With r²SCAN+rVV10, we obtain for the reaction OH* + H2O2 → OOH* + H2O (surface group's replacement) on hydroxylated bixbyite In₂O₃(111) (3.4 bridging OH nm⁻²) (1.78 nm² surface cell) (remark: not checked against measurements) a binding energy before reaction (negative if bound) of -1.52 eV, a reaction energy with both reactants and products at infinite separation of -0.41 eV, a pre-desorption reaction energy, from separated reactants to adsorbed products of -1.14 eV and a product desorption energy of 0.73 eV.